Calculated properties

[r2SCAN on HSE06 geometries] theta-Al₂O₃, Ga_Al-Mg_Al complex, defect charge 0, S = 1/2, Al positions (4 × O, d_avg = 1.77 Å) and (6 × O, d_avg = 1.93 Å), ~C1 point symmetry (remark: HSE06, which gave the structure, may spread the hole too far): net spin on all the Al atoms = -0.02 electrons, net spin on all the Ga atoms = 0.00 electrons, net spin on all the Mg atoms = 0.00 electrons, net spin on all the O atoms = 1.02 electrons
[DD-PBE0 on HSE06 geometries] wurtzite AlN, point defect Ru_Al, net charge -1, S = 1 spin state, roughly trigonal (C_3v) (remark: the ground state is unsure): net spin on all the Al atoms = 0.15 electrons, net spin on all the N atoms = 0.39 electrons, net spin on all the Ru atoms = 1.47 electrons
[hybrid DFT (HSE06)] O₄SiZr [I4₁/amd], Al_Si-Hᵢ complex, q = +1, S = 1/2, approximately C1 symmetry: net spin on all the Al atoms = 0.00 electrons, net spin on all the H atoms = 0.00 electrons, net spin on all the O atoms = 1.03 electrons, net spin on all the Si atoms = 0.00 electrons, net spin on all the Zr atoms = -0.02 electrons
[hybrid DFT (HSE06)] ordered Hf₀.₅Zr₀.₅O₂ [Pc], Al_Hf-La_Hf complex, polar orthorhombic, layer-by-layer Hf/Zr ordering on (001), defect charge -1, total spin 1/2, defect point group ≈ C1 (remark: this charge is never the stable one): net spin on all the Al atoms = -0.01 electrons, net spin on all the Hf atoms = 0.00 electrons, net spin on all the La atoms = 0.01 electrons, net spin on all the O atoms = 1.01 electrons, net spin on all the Zr atoms = -0.01 electrons